Na<sub>4</sub>BaSb<sub>2</sub> (R-3m) was studied in DD-RSH-CAM, where its calculated minimum direct band gap equals 1.296 eV.
LuMoO<sub>4</sub>I (C2/m) was studied in PET-MAD-S 1.6 (machine-learned potential), where its G<sub>VRH</sub> equals 22.24 GPa, its E<sub>VRH</sub> equals 60.68 GPa, its Poisson's ratio ν<sub>H</sub> in the Hill approximation equals 0.364, its longitudinal sound velocity v<sub>l</sub> (polycrystalline) equals 4.222 km/s, its transverse acoustic velocity v<sub>T</sub> in polycrystalline form equals 1.953 km/s and its Debye temperature from elastic constants equals 246.4 K.
Mg<sub>2</sub>SiTe<sub>4</sub> (I-42m) was studied in DFT (PBEsol), where its electron effective mass equals 0.63 m0.
Within DFT (r2SCAN), RbKAuAs (P2<sub>1</sub>/m) (remark: doubtful) is found to have a direction-averaged hole mass m<sub>h</sub> (harmonic mean) of 1.790 m0.
Within BEEF-vdW, Ca<sub>3</sub>Ag (P-6m2) (same cell size and shape as Ca<sub>3</sub>Mg) is found to have an average DOS within approximately ±0.2 eV of the Fermi level of 0.894 states/eV per atom and an average Fermi velocity of 3.841 10⁵ m/s.
Within DFT (LDA), ScBiS<sub>2</sub> (C2/c) is found to have an average DOS within approximately ±0.2 eV of the Fermi level of 0.136 states/eV per atom.
Within hybrid DFT (HSE06), Mg<sub>2</sub>PAs<sub>3</sub> (Cmc2<sub>1</sub>) is found to have a calculated VBM–CBM gap of 1.30 eV.
Within DFT (LDA), BaAgSeF (P4/nmm) (+3% strain applied along the [100] axis) (remark: without LO-TO splitting) is found to have an ω<sub>max</sub>(Γ) of 269 cm^-1.
Within hybrid DFT (HSE06), Cd3ZnTe4 (Amm2) is found to have a calculated VBM–CBM gap of 1.55 eV.
Within DFT (r2SCAN), CdZn<sub>3</sub>S<sub>3</sub>Se (R3m) is found to have a volume per atom of 21.7 Å³ per atom.
Within MACE-MPA-0 (machine-learned potential), Mg<sub>2</sub>ScCu (F-43m) is found to have a longitudinal sound velocity v<sub>l</sub> (polycrystalline) of 5.317 km/s, a transverse acoustic velocity v<sub>T</sub> in polycrystalline form of 2.981 km/s and a Debye temperature from elastic constants of 370.3 K.
CdZnIn<sub>4</sub>O<sub>8</sub> (R3m) was studied in AM05, where its electron effective mass equals 0.16 m0.
Within DFT (r2SCAN), Al<sub>4</sub>PAs<sub>3</sub> (I-42m) is found to have a volume per atom of 22.2 Å³ per atom.
Within DFT (LDA), GeSi<sub>5</sub>C<sub>6</sub> (R3) is found to have a volume per atom of 10.5 Å³ per atom.
Sc<sub>2</sub>InAlN<sub>4</sub> (P4mm) was studied in hybrid DFT (HSE06), where its a-axis length equals 3.162 Å, its length of lattice vector c equals 8.813 Å, its ρ<sub>calc</sub> equals 5.421 g cm⁻³ and its avg. NN distance r<sub>NN</sub> equals 2.124 Å.
Within DFT (r2SCAN), Na<sub>2</sub>CdCl<sub>4</sub> (Cmmm) is found to have a minimum optical phonon frequency ω<sub>min</sub> at the Γ point (imaginary modes negative) of 65.22 cm^-1, an average electronic part of the relative permittivity of 2.617 and a polarization-averaged long-wavelength refractive index of 1.618.
Within DFT (PBEsol), AcLaTl2Se2S2 (P2/m) (+1.5% shear strain between [010] and [100]) (remark: without LO-TO splitting) is found to have an ω<sub>max</sub>(Γ) of 223 cm^-1.
InAlSe3 (Cc) was studied in HSEsol, where its volume per atom equals 26.6 Å³ per atom.
Within DD-r²SCANH, YSH (P-6m2) is found to have a calculated VBM–CBM gap of 2.91 eV.
Within r²SCAN+D3(BJ), AuGaSSe (P6<sub>3</sub>mc) (same cell size and shape as InGaSSe) is found to have an avg. NN distance r<sub>NN</sub> of 2.439 Å and an average Au-site bond length (4 nearest neighbors) of 2.479 Å.
Sc<sub>2</sub>GaAlN<sub>4</sub> (I-4) (+2.4% isotropic strain within the (001) plane) was studied in SCAN, where its calculated minimum direct band gap equals 3.363 eV.
Within DFT (r2SCAN), InGaN<sub>2</sub> (I-42d) is found to have a volume per atom of 13.4 Å³ per atom.
ZrPtNiCu (Pmmm) was studied in SevenNet-0 (machine-learned potential) (remark: without LO-TO splitting), where its ω<sub>max</sub>(Γ) equals 188 cm^-1.
Within r²SCAN+D4, BiSb<sub>3</sub>In<sub>4</sub>O<sub>12</sub> (Pm) is found to have a direction-averaged hole mass m<sub>h</sub> (harmonic mean) of 2.359 m0.